Calculated properties

We ran transition-state theory on r2SCAN+rVV10 on the reaction [C2H3O2]* + HfCl4 → Cl* + [C2H3O2]HfCl3 at a full inhibitor layer of acetic acid (bound by AcOH + OH* → C2H3O2* + H2O; 0.7 per nm²) on methyl-terminated amorphous SiO$_{2}$ with residual OH (2.8 Si-CH$_{3}$ and 1.4 OH per nm²), a model of SiOCH (1.45 nm² supercell, gas pressure 10 Pa) (remark: not checked against measurements; one patch of a glass that a learned potential made; the slab may have a lower form; with estimated vibrations) and found that its log10 of the net rate per site in s⁻¹ at 150 °C, ignoring competing reactions is -5.4, its log10 of the net rate per site in s⁻¹ at 250 °C, ignoring competing reactions is -4.6 and its log10 of the net rate per site in s⁻¹ at 350 °C, ignoring competing reactions is -4.1.